Computed values

Si-Ge bond breaking by HF$_2$⁻(aq) in SiGe modeled as a SiH$_2$(GeH$_3$)-GeH$_3$ cluster, 6 extra explicit H2O, [etchant] = 1 M, associative pathway | ωB97M-V/C-PCM//B3LYP-D4 (remark: this method missed its lab check) | ΔG(separated reactants → reactant complex) at 25 °C: 42.2 kJ/mol | relative Gibbs energy of TS1 (Si-F formation, 25 °C, separated reactants taken as zero): 69.3 kJ/mol | Gibbs energy change from the separated reactants to the first intermediate (adduct) at 25 °C: 57.3 kJ/mol | Gibbs free energy of the second intermediate (bond cleaved, new group on the central atom) relative to the separated reactants at 25 °C: 75.1 kJ/mol | G(Int3) − G(separated reactants) at 25 °C (Int3: bond cleaved, new group on the centre): 82.3 kJ/mol | ΔG$_{PC}$ relative to isolated reactants (T = 25 °C): -41.4 kJ/mol
the reaction SiBr2I* → SiBrI* + Br* on Mo/Si-terminated tetragonal MoSi2(110) | rev-vdW-DF2 (remark: this method missed its lab check) | energy barrier for the surface reaction from the adsorbed initial state: 0.07 eV
amorphous In-Zn-O with In:Zn = 5:1, In atom (bonded to 5 O; 2.98 Å from the defect) at an O vacancy holding two H (charge +2; as one H on metal and a hydroxyl; the missing O was bonded to 2 In and 1 Zn; nearest metals Zn at 1.8 Å, In at 2.2 Å, In at 2.5 Å, In at 3.4 Å and In at 3.4 Å) | DFT-r2SCAN (remark: such values missed their lab check, which had only other elements; a learned potential made the glass) | ¹¹⁵In NQCC (C_Q): 206 MHz | EFG asymmetry parameter η: 0.11
AlH(Me-amd) on Al/Ru-terminated RuAl(110), Me-amd: N,N'-dimethylacetamidinate | rev-vdW-DF2 | d(C–C) in the adsorbate: 1.49 Å | adsorbate Al–H bond length: 1.93 Å
single titanium adatom on platinum (111) subjected to 1.5% in-plane biaxial compression | r2SCAN+rVV10 (remark: the program warned about an electronic state) | nearest Pt neighbor distance in the transition-state geometry of the most favorable hop: 2.27 Å | height h at the TS of the most favorable hop, above the top atom of the clean surface: 1.69 Å | Bader charge at the saddle point for the most favorable hop: 1.47 e | unsigned Hirshfeld spin moment of the adatom in the transition state for the easiest hop: 0.00 μB
HZO [Pc], pair made of a fluorine substitutional on oxygen and a silicon substitutional on hafnium (F$_{O}$–Si$_{Hf}$), polar orthorhombic phase, Hf and Zr in alternate (001) planes, charge 0, spin 1/2, on the O site with 2 Hf and 1 Zr at a mean 2.11 Å, about C1 symmetry, nucleus: Hf with 7 O at 2.03 to 2.26 Å, 3.39 Å from the atom with the most spin | r2SCAN on HSE06 geometries (remark: this charge is never the stable one; the isotropic part lacks core polarization) | ¹⁷⁷Hf Fermi contact hyperfine interaction: 15.6 MHz | dipolar ¹⁷⁷Hf hyperfine coupling constant T (A∥ = a$_{iso}$ + 2T): 0.95 MHz
a-In–Ga–Zn–O with cation ratio In:Ga:Zn = 2:1:2, O atom (bonded to 1 In and 2 Ga at 1.89 to 2.17 Å), quenched, defect-free, sample ID 6 | LAK on r2SCAN geometries (remark: such values missed their lab check; a learned potential made the glass) | C_Q(¹⁷O): 3.34 MHz
amorphous InGaZnO4, O atom (bonded to 3 In and 1 Ga; 3.62 Å from the defect) at an O vacancy with one H 2.3 Å away (charge +1; as H on metal; the missing O was bonded to 1 In, 1 Ga and 2 Zn; the metals nearest to the vacant site are Ga at 2.0 Å, Zn at 2.2 Å, Zn at 2.4 Å, In at 3.0 Å and Ga at 3.1 Å) | LAK on r2SCAN geometries (remark: such values missed their lab check; a learned potential made the glass) | C_Q(¹⁷O): -2.20 MHz
a-In–Ga–Zn–O with cation ratio In:Ga:Zn = 2:3:1, O atom (bonded to 1 In, 1 Ga and 2 Zn; 2.99 Å from the defect) at an O vacancy with one H 3.0 Å away (charge -1; as H on metal; the missing O was bonded to 2 Ga and 1 Zn; the metals nearest to the vacant site are Zn at 1.8 Å, In at 2.0 Å, In at 2.5 Å, Ga at 3.3 Å and Ga at 3.5 Å) | DFT-r2SCAN (remark: such values missed their lab check; a learned potential made the glass; metals trap two of the electrons, and in HSE06 such forms are almost never as stable as charge +1; includes a lasting rearrangement of the glass; the sign means little, as η is near 1) | C_Q(¹⁷O): -2.62 MHz | EFG asymmetry parameter η: 0.98
HfCl$_4$ + BBr$_3$ → HfBrCl$_3$ + BBr$_2$Cl (gas-phase ligand exchange) | ωB97M-V//ωB97X-D3(BJ) (remark: not checked against measurements) | TS enthalpy at 298 K relative to separated reactants (singlet pathway, step 1 of 2): 7.1 kJ/mol
an extra O atom in amorphous W64B20N16, in one cell, at the highest saddle of the easiest endless path, with nearby atoms W 1.97, W 2.03, W 2.18 Å away, without zero-point energy | PBEsol on rescaled r2SCAN geometries (remark: not checked against measurements; a most stable site has a host atom moved to another place, and a lower one may have been missed; an unconverged hop may be higher; for H in metallic glasses such barriers are mostly above the measured ones; a learned potential made the glass) | energy barrier to diffusion E$_{diff}$: 2.16 eV
reaction HfCpCl3* → HfCpCl2* + Cl* on Hf/N-terminated HfN(100) | RPBE//rev-vdW-DF2 | energy barrier for the surface reaction from the adsorbed initial state: 0.30 eV | transition-state energy relative to the gas-phase reactant: -1.13 eV
β-Si3N4(0001) with 6.0 NH2 and 6.0 NH per nm², C atom (in C4H13N2Si; bonded to 3 H and C; one of 2 alike) of the adsorbed product of the step N-SiH2(NEt2)* + NH2 → N-SiH(NH2)(NEt2)* + H (earlier: SiH2(NEt2)2 binds at N-H and loses NEt2 as HNEt2), coverage 0.67 per nm² | PBEsol ΔSCF on r2SCAN+rVV10 geometries (remark: not checked against measurements; the product may have lower forms) | core-level C 1s binding-energy shift relative to C bonded to 3 H and C in gaseous SiH2(NEt2)2: -0.99 eV
rhombohedral YOF [R-3m], interstitial Li | DFT-r2SCAN (remark: this charge state isn't settled) | lithium Bader net charge at a total defect charge of -1: 0.90 e
amorphous Ga-Zn-O with Ga:Zn = 5:1, H atom (neighbours Ga at 1.71 Å (which has 4 O), Zn at 1.74 Å (4 O); nearest O at 2.56 and 2.57 Å) at interstitial H (charge -1; as H on metal; nearest metals Ga at 1.7 Å, Zn at 1.7 Å, Ga at 3.0 Å, Ga at 3.1 Å and Ga at 3.2 Å) | DFT-r2SCAN (remark: such values missed their lab check, which had only other elements; a learned potential made the glass; usually not the lowest form at this charge; includes a lasting rearrangement of the glass) | ²H quadrupole coupling constant C_Q: 0.069 MHz | EFG asymmetry parameter η: 0.14
CpIr(CO)2/purge/CH$_3$OH/purge sequence for thermal Ir ALD on Ir(100), doses: 10 Pa for 2 s then 100 Pa for 10 s, with 5 s purges | a mean-field microkinetic model on r2SCAN+rVV10//rev-vdW-DF2 (worse than guessing on published processes) (remark: this model missed its lab check; the precursor already loosens a ligand as it lands; the model has no sink for the precursor's carbon, so any that stays limits growth; no growth of Ir, with solid C favoured; that may be false, as this functional puts deposition too far uphill) | net number of Ir atoms deposited per unit area per cycle at 100 °C: 0.014 atoms/nm² | net number of Ir atoms deposited per unit area per cycle at 200 °C: 0.00 atoms/nm² | net number of Ir atoms deposited per unit area per cycle at 300 °C: 0.00 atoms/nm² | net number of Ir atoms deposited per unit area per cycle at 400 °C: 0.0094 atoms/nm²
β-gallium oxide [C2/m], pair made of a nitrogen substitutional on oxygen and interstitial gallium (N$_{O}$–Ga$_{i}$), most stable geometry for each charge state | DFT-HSE06 (remark: its two charges lie on unlike sites or axes; a charge isn't stable at this strain; not checked against measurements) | ε(+2/0) − E$_{VBM}$ at ΔV/V = +1.5% (hydrostatic): 4.103 eV | ε(+2/0) − E$_{VBM}$ at +2% biaxial (001) strain: 3.993 eV | (+2/0) charge transition level above the VBM at +1% strain under uniaxial stress along [100]: 4.169 eV
Si$_{0.5}$Ge$_{0.5}$(100)-(2×1) with the dangling bond of every dimer atom saturated by one Cl, surface Cl atom (bonded to Ge, and to Al of the adsorbate; 0.1 Å above the adsorbate-free surface's top heavy atom) beside reacted AlMe2Cl (split into CH3AlCl2 (with Cl from the slab, on Cl) and CH3 (on Si)), adsorbate coverage of 0.82 per nm² | r2SCAN ΔSCF on r2SCAN+rVV10 geometries (remark: its lab check passed, but had no case like this; one random arrangement of the alloy; other products may be lower) | E$_B$(Cl 2p3/2) (adsorbate-free surface E$_{vac}$ = 0, calibrated to one experimental line): 205.07 eV
hydroxylated wurtzite ZnO(0001) (5.6 bridging OH/nm²), surface O atom (bonded to H and Zn, and to C of the adsorbate; donating an H bond to O; 0.7 Å above the adsorbate-free surface's top heavy atom) beside intact adsorbed C2H4, adsorbate coverage of 0.92 per nm² | r2SCAN on r2SCAN+rVV10 geometries (remark: the slab has an unscreened polarization field; a bond of the surface opens) | Bader charge on O in the ground state: -1.24 e | QTAIM charge of O in the presence of the core hole, including the hole's charge: -0.75 e
a-In–Ga–Zn–O with cation ratio In:Ga:Zn = 4:2:3, In atom (neighbours O at 2.07, 2.09, 2.14, 2.24 and 2.28 Å; nearest metal In at 3.23 Å; 2.23 Å from the defect) at an O vacancy with one H 3.5 Å away (charge 0; as H on metal; the missing O was bonded to 1 In, 1 Ga and 2 Zn; the metals nearest to the vacant site are In at 1.7 Å, In at 2.2 Å, In at 2.3 Å, Zn at 2.9 Å and Ga at 3.4 Å) | LAK on r2SCAN geometries (remark: not checked against measurements; a learned potential made the glass; the isotropic part lacks core polarization; this form is never the stable one in HSE06) | isotropic ¹¹⁵In HFCC: -1.9 MHz | principal value of A(¹¹⁵In) with the smallest magnitude: -11.7 MHz | principal hyperfine parameter A$_{ii}$ of ¹¹⁵In (second largest in magnitude): -13.6 MHz | ¹¹⁵In A-tensor principal value (largest by absolute value): 19.6 MHz
N2O adsorbed on bare TiN(111), ending in Ti, coverage 1.08 per nm², intact | rev-vdW-DF2 (remark: may include a change of the slab's magnetic state; at best metastable, as a reacted form is lower in r2SCAN+rVV10) | shortest N-Ti bond length between adsorbate and surface: 2.04 Å
clean GaN(0001) with N adatoms, strained by −3.0% in its plane, reaction 2 N (adatoms) → N2(g) (desorption of a group V dimer) at two adatoms in neighbouring hollows (bare N and bare N), not counting the cost of moving one adatom there from the 2×2 pattern, 0.99 nm² cell | transition-state theory on RPBE//r2SCAN+rVV10 (remark: not checked against measurements; a spin crossing wasn't calculated; its electronic state is in doubt; the forward barrier counts from a state in which a bond has already changed) | log10 k$_{int}$ (k$_{int}$ in s⁻¹, from an intermediate) at 700 °C: -1.3 | log10 k$_{int}$ (k$_{int}$ in s⁻¹, from an intermediate) at 900 °C: 1.3 | log10 k$_{int}$ (k$_{int}$ in s⁻¹, from an intermediate) at 1100 °C: 3.2
amorphous Ga-Zn-O with Ga:Zn = 1:1, O atom (bonded to 2 Ga and 1 Zn; to 2 Ga without the defect; 3.82 Å from the defect) at an O vacancy holding one H (charge -1; as H on metal; the missing O was bonded to 2 Ga and 1 Zn; nearest metals Ga at 1.8 Å, Ga at 1.8 Å, Zn at 2.4 Å, Zn at 3.0 Å and Zn at 3.3 Å) | DFT-r2SCAN (remark: not checked against measurements; a learned potential made the glass; metals trap two of the electrons; without the cell's charged background, about 0.2 eV higher per unit of positive charge; with the core hole its sign may differ) | O 1s BE shift (initial state only) vs. mean O BE of the defect-free film: -0.15 eV | O 1s binding energy shift without final-state effects, relative to the same atom in the absence of the defect: 0.69 eV
cobalt [P6$_3$/mmc], freestanding (0001) thin film (t = 1.19 nm), slab of 6 atomic layers, ordered H adlayer (9.6 atoms/nm²) on the top surface, 300 K, transport along [1$\bar{1}$00] | r2SCAN on rescaled PBEsol geometries (remark: not checked against measurements) | width-normalised Sharvin conductance G$_{Sh}$/W: 14.6 G₀/nm | ballistic electrical conductance divided by cross-section area: 0.945 ×10¹⁵ S/m² | ballistic conductance per unit area relative to bulk: 0.918 | fraction of bulk conductivity at the same constant scattering time: 0.865 | relative contribution of the majority spin channel to the total ballistic conductance: 52 %